Simulation summary

At the M08-HX level, arsenic incorporated on the selenium sublattice (AsSe) (site 1 of 4) in In$_3$Se$_2$S in P3m1, trigonal (substitution level 1/12) (remark: doubtful) shows a calculated widest gap near the Fermi level of 2.008 eV and a calculated gap between filled and empty levels of 2.008 eV.
At the GGA-PBEsol level, C-type lanthanum sesquioxide shows a calculated widest gap near the Fermi level of 3.424 eV and a calculated gap between filled and empty levels of 3.424 eV. Experimentally, La2O3 (C-form, Ia-3) has an optical gap of 5.6 eV (film, onset of strong absorption, UV absorption edge).
According to r²SCAN+D4, MgZn6S7 in R3m has a calculated widest gap near the Fermi level of 2.838 eV and a calculated gap between filled and empty levels of 2.838 eV.
According to r²SCAN+D3(BJ), RbCu2Br3 in Cmcm has a calculated widest gap near the Fermi level of 2.139 eV and a calculated gap between filled and empty levels of 2.139 eV.